Calculated properties

tetragonal SnSi4Ge5 [I-4m2, No. 119], +1% uniaxial strain along [110]
functional: DFT (LDA)
strain energy Es: 0.736 meV atom⁻¹
σ (uniaxial, tension positive): 1.091 GPa

α-MnTe [P6_3/mmc, No. 194], -1% uniaxial strain along [1-100]
functional: MACE-MPA-0 (machine-learned potential)
strain energy Es: 0.336 meV atom⁻¹
σ (uniaxial, tension positive): -0.456 GPa

monoclinic SnGe3Si12 [Cm, No. 8], +1.6% biaxial strain in the (100) plane
functional: PET-MAD-S 1.6 (machine-learned potential)
strain energy Es: 5.057 meV atom⁻¹
mean in-plane normal stress in the tension-positive convention: 2.349 GPa

orthorhombic CdHgTe2 [Pmc2_1, No. 26], +3.6% uniaxial strain along [100]
functional: Stillinger-Weber (force field)
strain energy Es: 6.195 meV atom⁻¹
σ (uniaxial, tension positive): 1.636 GPa

monoclinic Y2GeSiO7 [C2/m, No. 12], -3% uniaxial strain along [100], other dimensions held
functional: DFT-PBEsol
strain energy Es: 9.276 meV atom⁻¹
σ (uniaxial, tension positive): -7.058 GPa

orthorhombic Hg2ZnTe3 [Imm2, No. 44], +1.5% biaxial strain in the (010) plane
functional: PET-OMAD-S+D3(BJ) (machine-learned potential)
strain energy Es: 3.125 meV atom⁻¹
mean in-plane normal stress in the tension-positive convention: 1.083 GPa

SnSi9 [I-4m2], +1% uniaxial strain along [001], other dimensions held
functional: DFT-PBEsol
strain energy Es: 0.928 meV atom⁻¹
σ (uniaxial, tension positive): 1.405 GPa

ScInAlN3 [P3m1], -0.5% biaxial strain in the (0001) plane
functional: PET-OMAD-S (machine-learned potential)
strain energy Es: 0.806 meV atom⁻¹
mean in-plane normal stress in the tension-positive convention: -2.448 GPa

ZrTi3O8 [C222], +0.8% biaxial strain in the (010) plane
functional: rigid-ion Morse (force field)
strain energy Es: 1.574 meV atom⁻¹
mean in-plane normal stress in the tension-positive convention: 2.575 GPa

hexagonal RhCo [P-6m2, No. 187], -2% biaxial strain in the (0001) plane
functional: DFT (LDA)
remark: doubtful
strain energy Es: 18.04 meV atom⁻¹
mean in-plane normal stress in the tension-positive convention: -12.79 GPa

orthorhombic AlTaO4 [Cmc2_1, No. 36], -1.5% uniaxial strain along [001]
functional: DFT-PBE
strain energy Es: 0.915 meV atom⁻¹
σ (uniaxial, tension positive): -1.653 GPa

monoclinic HfZr6TiN8 [P2/m, No. 10], +1.5% uniaxial strain along [010]
functional: SevenNet-l3i5 (machine-learned potential)
strain energy Es: 2.372 meV atom⁻¹
σ (uniaxial, tension positive): 4.233 GPa

CuPt-ordered InGaP2 [R3m, No. 160], +0.5% uniaxial strain along [0001]
functional: GFN1-xTB (tight binding)
strain energy Es: 0.210 meV atom⁻¹
σ (uniaxial, tension positive): 0.562 GPa

orthorhombic TaNbAsP [Imm2, No. 44], -1.5% uniaxial strain along [100]
functional: DFT-PBEsol
strain energy Es: 2.823 meV atom⁻¹
σ (uniaxial, tension positive): -3.666 GPa

hexagonal YAgO2 [P6_3/mmc, No. 194], +2.4% biaxial strain in the (0001) plane
functional: optB88-vdW
strain energy Es: 10.46 meV atom⁻¹
mean in-plane normal stress in the tension-positive convention: 4.045 GPa

monoclinic Mn3Co2Ni7 [P2/m, No. 10], -0.8% biaxial strain in the (001) plane
functional: MEAM (force field)
strain energy Es: 1.365 meV atom⁻¹
mean in-plane normal stress in the tension-positive convention: -2.447 GPa

monoclinic Fe5Co3 [C2/m, No. 12], +1.2% biaxial strain in the (001) plane
functional: DFT-PBEsol
remark: doubtful
strain energy Es: 3.604 meV atom⁻¹

cubic ScN, +2.25% shear strain between [001] and [110]
functional: DFT-PBEsol
strain energy Es: 3.035 meV atom⁻¹
τ_shear: 3.877 GPa

monoclinic Sr2RuNbO6 [C2/m, No. 12], +2% uniaxial strain along [010]
functional: SevenNet-0 (machine-learned potential)
strain energy Es: 2.227 meV atom⁻¹
σ (uniaxial, tension positive): 2.775 GPa

calcite (CaCO3), +0.75% shear strain between [1-100] and [0001]
functional: LAK
strain energy Es: 0.093 meV atom⁻¹
τ_shear: 0.325 GPa

Mo2ReS5Se, 2D sheet, -2% uniaxial strain along a shortest lattice vector
functional: PET-MAD-S 1.6 (machine-learned potential)
strain energy Es: 3.701 meV atom⁻¹
uniaxial stress as force per unit width (positive for tension): -2.089 N/m

trigonal SnPt2S3Se3 [P3m1, No. 156], +0.75% uniaxial strain along [11-20]
functional: r2SCAN+D3(BJ)
strain energy Es: 0.528 meV atom⁻¹
σ (uniaxial, tension positive): 1.065 GPa

trigonal Ta5VC6 [P-3m1, No. 164], +3% uniaxial strain along [11-20], other dimensions held
functional: PET-OMat-S (machine-learned potential)
strain energy Es: 15.30 meV atom⁻¹
σ (uniaxial, tension positive): 14.43 GPa

zinc blende MnN, +1% biaxial strain in the (110) plane
functional: PET-OMat-S (machine-learned potential)
strain energy Es: 1.440 meV atom⁻¹
mean in-plane normal stress in the tension-positive convention: 2.218 GPa

rhombohedral GaAl4PAs4 [R3m, No. 160], +2% biaxial strain in the (0001) plane, other dimensions held
functional: GFN1-xTB (tight binding)
strain energy Es: 8.100 meV atom⁻¹
mean in-plane normal stress in the tension-positive convention: 2.805 GPa

Sn2HfGeSi2N8 [Cm], +1.6% uniaxial strain along [001]
functional: DFT-PBEsol
strain energy Es: 2.800 meV atom⁻¹
σ (uniaxial, tension positive): 5.049 GPa

trigonal GaInAsSb [P3m1, No. 156], +0.75% biaxial strain in the (0001) plane
functional: DFT-PBE
strain energy Es: 1.035 meV atom⁻¹
mean in-plane normal stress in the tension-positive convention: 0.730 GPa

cubic MgO [Pm-3n, No. 223], -1% biaxial strain in the (001) plane
functional: DFT-PBE
strain energy Es: 2.123 meV atom⁻¹
mean in-plane normal stress in the tension-positive convention: -2.132 GPa

trigonal Li3LaBi2 [P-3m1, No. 164], -1% biaxial strain in the (0001) plane
functional: RPBE
strain energy Es: 1.274 meV atom⁻¹
mean in-plane normal stress in the tension-positive convention: -0.819 GPa

rhombohedral Si2CGe [R3m, No. 160], -3% uniaxial strain along [0001]
functional: PET-OMat-S (machine-learned potential)
strain energy Es: 8.090 meV atom⁻¹
σ (uniaxial, tension positive): -5.771 GPa

monoclinic Ge2STe [Cm, No. 8], +1.2% uniaxial strain along [100]
functional: rev-vdW-DF2
strain energy Es: 0.346 meV atom⁻¹
σ (uniaxial, tension positive): 0.362 GPa

rhombohedral In3AlP2Sb2 [R3m, No. 160], -1% uniaxial strain along [11-20]
functional: DFT-PBE
strain energy Es: 0.439 meV atom⁻¹
σ (uniaxial, tension positive): -0.561 GPa